HSE06 (partly with r2SCAN force constants) + T-matrix and Boltzmann transport gives a S$_{O}$ center in wurtzite zinc(II) oxide [P6$_{3}$mc] (1 × 10²⁰ neutral defects per cubic centimeter) (remark: the same calculation in r2SCAN missed its lab check) a mean phonon-defect scattering rate from the mass change alone (1.5 THz) of 0.045 ns⁻¹, a mean phonon-defect scattering rate from the mass change alone (2 THz) of 0.14 ns⁻¹, a mean phonon-defect scattering rate from the mass change alone (3 THz) of 1.2 ns⁻¹ and a mean phonon-defect scattering rate from the mass change alone (4 THz) of 0.97 ns⁻¹.
PBE0-D3(BJ)//ωB97X-D3(BJ) gives the reactant complex of the gas-phase abstraction Ru(cymene)(chd) + H → Ru(cyclo[CH2CHCHCHCHCH])(cymene) + H2 (doublet; chd: 1,3-cyclohexadiene, cymene: p-cymene) (remark: not checked against measurements) an enthalpy at 298 K relative to the separated reactants of -78.7 kJ/mol.
rev-vdW-DF2 predicts that an ordered monolayer of the sulfonic acid C18H38O3S (R-SO3H → RSO3* + H*, R = octadecyl, H* on a surface anion) on bare (111)-oriented Cu$_{2}$O surface (surface density 3.23 molecules per nm², 1 in each cell) (remark: not checked against measurements; a non-stoichiometric surface may be more stable; includes a rearrangement of the surface) has a reaction energy per molecule (from the uncoated surface and the gas, negative if favourable) of -3.44 eV and a reaction energy per area (from the uncoated surface and the gas, negative if favourable) of -11.1 eV/nm².
r2SCAN ΔSCF on r2SCAN+rVV10 geometries gives an O atom (bonded to H and C; donating an H bond to O) of intact adsorbed EtCOOH on Ru(0001), with a quarter layer of O in hcp hollows (2×2) (coverage 0.99 per nm²) (remark: not checked against measurements) a core-level O 1s binding-energy shift (relative to O bonded to H and C in gaseous EtCOOH, after adding the adsorbate-free surface's work function) of -1.51 eV, an initial-state part of the O 1s shift (relative to O bonded to H and C in gaseous EtCOOH, after adding the adsorbate-free surface's work function) of 1.04 eV and a final-state (screening) part of the O 1s shift (relative to O bonded to H and C in gaseous EtCOOH, after adding the adsorbate-free surface's work function) of -2.55 eV.
r2SCAN+rVV10 gives PCl$_{3}$ adsorbed on the hydroxylated anatase TiO$_{2}$ (001) surface (4.7 terminal OH nm⁻²) (molecular adsorbate, areal density 0.78 nm⁻²) (remark: the real surface's reconstruction is left out) a net Bader charge on the adsorbate of 0.02 e and a vacuum level shift on adsorption of 0.06 eV.
harmonic transition-state theory on r2SCAN+rVV10//rev-vdW-DF2 predicts that the reaction SiF* → F* + Si* on Ni-terminated δ-Ni2Si(100) (axes b < a < c) (remark: the same calculation in rev-vdW-DF2 missed its lab check on barriers) has a log10 of the forward rate constant in s⁻¹ (200 °C) of 2.1, a log10 of the forward rate constant in s⁻¹ (300 °C) of 3.9 and a log10 of the forward rate constant in s⁻¹ (400 °C) of 5.2.
scalar-relativistic r2SCAN gives the isolated neutral Be–Ni diatomic system (lowest-lying electronic state obtained) a highest occupied orbital energy (0.1 Å apart) of -4.24 eV, a highest occupied orbital energy (0.125 Å apart) of -4.19 eV, a highest occupied orbital energy (0.15 Å apart) of -4.13 eV, a highest occupied orbital energy (0.2 Å apart) of -3.97 eV, a highest occupied orbital energy (0.25 Å apart) of -3.82 eV and a highest occupied orbital energy (0.3 Å apart) of -3.73 eV.
harmonic transition-state theory on r2SCAN+rVV10//rev-vdW-DF2 predicts that (CH$_{3}$)$_{3}$CNH* → (CH$_{3}$)$_{3}$CN* + H* on the N-terminated ε-TaN(10$\bar{1}$1) surface (remark: the same calculation in rev-vdW-DF2 missed its lab check on barriers) has a log10 of the forward rate constant in s⁻¹ (200 °C) of 6.4, a log10 of the forward rate constant in s⁻¹ (300 °C) of 7.5, a log10 of the forward rate constant in s⁻¹ (400 °C) of 8.4 and a log10 of the backward rate constant in s⁻¹ (300 °C, per site at unit coverages) of -2.0.
r2SCAN predicts that interstitial Cr in zinc-blende BP [F-43m] (remark: a lower state may be missing) has a unpaired electrons (charge +2) of 2, a unpaired electrons (charge +1) of 1, a unpaired electrons (charge 0) of 0.0, a local moment on the Cr atom (charge +2, in its PAW sphere) of 1.16 μB and a local moment on the Cr atom (charge +1, in its PAW sphere) of 0.61 μB.
HSE06 predicts that an Al$_{i}$ center in beta-trisilicon tetranitride [P6$_{3}$/m] (remark: a lower state may be missing; the guest may have taken a host atom's site; the host's gap may be too narrow; this method missed its lab check) has a transition level above valence band (+1/0) of 3.11 eV, a transition level below conduction band (+1/0) of 2.66 eV, a transition level above valence band (0/-1) of 4.14 eV, a transition level below conduction band (0/-1) of 1.62 eV, a transition level above valence band (-1/-3) of 4.95 eV and a transition level below conduction band (-1/-3) of 0.81 eV.
transition-state theory on r2SCAN-D4//PBE0-D3(BJ) with Lindemann falloff gives the gas-phase reaction CH3C(CH2)OH → CH2CCH2 + H2O (remark: the same calculation in ωB97M-V missed its lab check on main-group rates) a log10 of the rate constant in s⁻¹ (300 °C, in 100 Pa of N2) of -15.1.
r2SCAN on r2SCAN+rVV10 geometries gives a Hf atom (in C9H24HfN3; bonded to 3 N, and to Si of the surface) of the adsorbed product of the step Si-H* + Hf(NEtMe)4 → Si-Hf(NEtMe)3* + HNEtMe on Si(100)-(2×1), with one H on each dimer atom (coverage 0.85 per nm²) (remark: the product may have lower forms) a Bader charge of Hf (ground state) of 2.15 e, a Bader charge of Hf (with the core hole, counting its charge) of 1.99 e and an adsorbate's gain of Bader electrons with the core hole (which overstates the charge transfer) of 0.43.
HSE06 predicts that AlN (wurtzite), Zn content 37.5% and Mo content 12.5% of cation sites (zero pressure, one Al$_{24}$Zn$_{18}$Mo$_{6}$N$_{48}$ SQS, single-domain state) (remark: the same calculation in r2SCAN+rVV10 missed its lab check; the gap is narrow, which makes responses unsure; only r2SCAN+rVV10 found the lowest electronic state; an electronic state is unsure) has a piezoelectric constant d33 of 11.5 pm/V, a piezoelectric constant d31 of -2.9 pm/V, a piezoelectric constant d15 of -2.1 pm/V and a piezoelectric constant d33,f of a clamped film (along c) of 9.11 pm/V.
r2SCAN+rVV10 gives an adatom of Ti on free-standing monolayer GaS (remark: such values missed their lab check) a transition level above valence band (+2/+1) of 0.22 eV, a transition level below conduction band (+2/+1) of 2.59 eV, a transition level relative to the vacuum level (+2/+1) of -6.28 eV, a transition level above valence band (+1/0) of 1.00 eV, a transition level below conduction band (+1/0) of 1.81 eV and a transition level relative to the vacuum level (+1/0) of -5.49 eV.
PBEsol on HSE06 geometries predicts that a F$_{i}$ center in indium gallium zinc oxide (InGaZnO$_{4}$) [P2/m] (Ga and Zn ordered in rows, charge +2, spin 3/2, about Cs symmetry, nucleus: In with 6 O at 2.14 to 2.25 Å, 6.61 Å from the atom with the most spin, mean of 2 alike) (remark: the isotropic part lacks core polarization) has an isotropic ¹¹⁵In hyperfine coupling a of -4.74 MHz and an axial ¹¹⁵In hyperfine coupling b (A∥ = a + 2b) of 0.09 MHz.
PBEsol predicts that a Fe$_{Si}$ center in cobalt monosilicide (CoSi) [P2$_{1}$3] (remark: not checked against measurements) has a formation energy relative to that of Fe's most stable site (extreme Co-rich limit, where a native defect costs no energy) of 0.00 eV, a formation energy relative to that of Fe's most stable site (extreme Si-rich limit, where a native defect costs no energy) of 3.49 eV and a formation energy relative to that of Fe's most stable site (chemical potentials midway between their two extremes) of 1.45 eV.
r2SCAN predicts that a Na$_{i}$ center in FeSi-type ruthenium monosilicide (remark: this charge state isn't settled) has a Bader charge of the Na atom (defect charge +1) of 0.72 e.
harmonic transition-state theory on rev-vdW-DF2 predicts that CHCHCHCCO* → CHCHCH* + CCO* on Cu(111) (remark: this method missed its lab check on barriers) has a log10 of the forward rate constant in s⁻¹ (200 °C) of 4.4, a log10 of the forward rate constant in s⁻¹ (300 °C) of 5.9, a log10 of the forward rate constant in s⁻¹ (400 °C) of 6.9 and a log10 of the backward rate constant in s⁻¹ (300 °C, per site at unit coverages) of 7.5.
r2SCAN predicts that AlN (wurtzite), Zn content 16.7% and Ti content 16.7% of cation sites ((0001) thin film under +2% biaxial strain, one quasirandom Al$_{32}$Zn$_{8}$Ti$_{8}$N$_{48}$ supercell) (remark: the same calculation in r2SCAN+rVV10 missed its lab check) has an electromechanical coupling kt² of 13.6 %.
r2SCAN+rVV10 gives the reaction [C7H17NO2Si]H* + Hf(NMe2)4 → [C7H17NO2Si]Hf(NMe2)3* + HNMe2 (Hf(NMe2)4 = tetrakis(dimethylamido)hafnium) at a full inhibitor layer of (3-aminopropyl)triethoxysilane (bound by APTES + H* → SiC7H18NO2* + C2H6O; 1.4 per nm²), less one molecule per cell, on amorphous SiO2 with 4.1 OH per nm² (1.45 nm² cell) (remark: one patch of a glass that a learned potential made; the slab has a lower form) a Bader charge of the reacting H atom at the transition state of 0.47 e and a Bader charge of the reacting Hf atom at the transition state of 2.47 e.
DD-PBE0 on r2SCAN geometries predicts that borosilicate glass with 4 B per 15 Si and one extra Ru atom (charge state 0, averaged over cells) (remark: not checked against measurements; the glass is a bond-switching model) has a barrier to migrate 10 Å from its lowest site of 0.89 eV.
ωB97X-D3(BJ) predicts that gaseous Me2SO2 (name: dimethyl sulfone) has a C-H bond length of 1.089 Å, a S-C bond length of 1.772 Å and a S-O bond length of 1.438 Å.
optB88-vdW//rev-vdW-DF2 predicts that the reaction NbI4* → NbI3* + I* on Si-terminated NbSi2(10-12) (remark: the same calculation in rev-vdW-DF2 missed its lab check; the surface itself rearranges) has an activation barrier from the adsorbed reactant of 0.19 eV.
r2SCAN gives borosilicate glass with 4 B per 15 Si and one extra In atom (q = +2, average of the lowest-energy sites of the cells) (remark: this method missed its lab check; the glass is a bond-switching model) a distance from In to its nearest atom of 2.32 Å.
transition-state theory on r2SCAN+rVV10 predicts that the reaction SiMe2(NMe2)2 → SiMe2(NMe2)* + NMe2* (SiMe2(NMe2)2 = bis(dimethylamino)dimethylsilane) on amorphous WO$_{3}$ with 4.1 OH/nm² (model of the native oxide on W) (10 Pa gas pressure, 1.46 nm² cell) (remark: this method missed its lab check on sticking probabilities; one patch of a glass that a learned potential made; the product can fall back, so it assumes a further step that takes 1 s; with estimated vibrations) has a log10 of the net rate per site in s⁻¹, ignoring competing reactions (150 °C) of 1.6, a log10 of the net rate per site in s⁻¹, ignoring competing reactions (250 °C) of -1.5, a log10 of the net rate per site in s⁻¹, ignoring competing reactions (350 °C) of -3.9 and a log10 of the net rate per site in s⁻¹, ignoring competing reactions (450 °C) of -5.7.
r2SCAN+rVV10//rev-vdW-DF2 gives SiHCl$_{3}$(ads) on W(110) (remark: the same calculation in rev-vdW-DF2 missed its lab check on binding energies; some starts fell apart, so it may be short-lived) a harmonic free energy of adsorption at 10 Pa (200 °C) of 0.49 eV, a harmonic free energy of adsorption at 10 Pa (300 °C) of 0.73 eV and a harmonic free energy of adsorption at 10 Pa (400 °C) of 0.96 eV.
rev-vdW-DF2 gives MoO(OH)I$_{2}$(ads) on Mo(111) a shortest bond from adsorbate Mo to surface Mo of 2.53 Å, a shortest bond from adsorbate I to surface Mo of 2.82 Å, a shortest bond from adsorbate O to surface Mo of 2.01 Å, a longest Mo-I bond length within the adsorbate of 3.26 Å, a longest Mo-O bond length within the adsorbate of 2.18 Å and a O-H bond length within the adsorbate of 0.98 Å.
r2SCAN+rVV10//rev-vdW-DF2 predicts that CoCp adsorbed on Si-terminated CoSi2(111) (remark: the same calculation in rev-vdW-DF2 missed its lab check) has a formation energy (against Co(s), CH4(g) and H2(g)) of 4.70 eV.
PBEsol gives F interstitial in a TiN(001)/amorphous HfO$_{2}$/TiN(001) stack containing 5.2 additional O per nm² (at interface 1, 2.5 Å away from the last atomic plane of the electrode, 8.6×10¹³ cm⁻²) (remark: one site in one model; includes a wider rearrangement of the stack; only its sign was checked against measurements) a shift of the electron barrier (positive if the effective work function rises) of 0.03 eV.
r2SCAN+SOC predicts that Hg$_{2}$Na$_{3}$ [P4$_{2}$/mnm] (cell and coordinates from the r²SCAN meta-GGA) has a mean Fermi velocity of 5.25 ×10⁵ m/s.
LAK + defect scattering theory gives off-center O on Si's site in W5Si3 [I4/mcm] (the 4a Si site) (remark: not checked against measurements; spin-orbit coupling would change it) a residual resistivity in the dilute limit (averaged over directions) of 42.0 μΩ cm per at.%.
ωB97M-V//ωB97X-D3(BJ) predicts that the gas-phase dissociative ionization e⁻ + ZnMe(NC4H8) → ZnMe⁺ + NC4H8 + 2 e⁻ (ligand: pyrrolidino) (remark: not checked against measurements) has a thermochemical threshold energy at 0 K of 10.17 eV.